DFT results

| crystal | symmetry | system | functional | remark | isotropic ⁹¹Zr hyperfine coupling a [MHz] |
|---|---|---|---|---|---|
| monoclinic ZrO2 | P21/c | Au on Zr's site, charge 0, spin 1/2, about C1 symmetry, nucleus: Zr with 7 O at 2.05 to 2.29 Å, 2.12 Å from the atom with the most spin | DD-PBE0 on HSE06 geometries | this charge is never the stable one; the isotropic part is numerically unsure by about 3 MHz; the isotropic part lacks core polarization | 11.4 |
| ordered Hf0.5Zr0.5O2 | Pc, #7 | W-for-Hf substitution, polar orthorhombic phase, Hf and Zr in alternate (001) planes, charge -1, spin 3/2, about C1 symmetry, nucleus: Zr with 7 O at 2.05 to 2.24 Å, 3.41 Å from the atom with the most spin | DD-PBE0 on HSE06 geometries | hardly checked against measurements for such a metal; the isotropic part is numerically unsure by about 3 MHz; the isotropic part lacks core polarization | -5.45 |